Computed values

Within DFT-HSE06, Cs2Nd2(SeO3)(TeO3)I4 [P21/m] (remark: 4f levels left out) is found to have a calculated band gap including spin-orbit coupling of 4.28 eV.
MgZn₇Se₈ [F4̄3m, cubic] was studied in r2SCANh, where its calculated band gap including spin-orbit coupling equals 2.43 eV, its density equals 4.99 g/cm3 and its E_compound − E_competing phases equals 9 meV per atom.
Within derived from HSE06 and from r2SCAN's bands fitted to HSE06's (with spin-orbit coupling), TlAlO3 [Pnma] (temperature: 300, bands: hse06, carriers: electrons, doping: 19) is found to have a calculated band gap including spin-orbit coupling of 2.06 eV.
Ga4As4H4IBr3 [Pm] was studied in DFT-HSE06, where its calculated band gap including spin-orbit coupling equals 1.44 eV.
Al₆WO₁₂ [P1̄, triclinic] was studied in DFT-HSE06, where its calculated band gap including spin-orbit coupling equals 3.54 eV, its density equals 4.77 g/cm3 and its E_compound − E_competing phases equals 50 meV per atom.
Within derived from HSE06 and from r2SCAN's bands fitted to HSE06's (with spin-orbit coupling), InGa₁₂AlN₁₄ [Pmc2₁, orthorhombic] is found to have a calculated band gap including spin-orbit coupling of 2.96 eV.
Within r2SCANh, Ga₄Al₂P₄S₃ [Cmc2₁, orthorhombic] is found to have a calculated band gap including spin-orbit coupling of 3.05 eV and an E_compound − E_competing phases of 35 meV per atom.
Within HSE06 (with r2SCAN's spin-orbit coupling added), Zn₄Sn₂SeS₃Cl₈ [P2/c, monoclinic] (gap: HSE06, wavelength: 589, thickness: 500) is found to have a calculated band gap including spin-orbit coupling of 2.30 eV and a calculated direct–fundamental bandgap difference ΔEg with spin-orbit coupling (SOC) of 0.31 eV.
Ca₂FeOsO₆ [P2₁/c, monoclinic] was studied in r2SCAN+U, where its calculated band gap including spin-orbit coupling equals 0.93 eV.
Within DFT-HSE06, Cd₁₇Ge₂Te₁₇ [Pmm2, orthorhombic] is found to have a calculated band gap including spin-orbit coupling of 0.79 eV.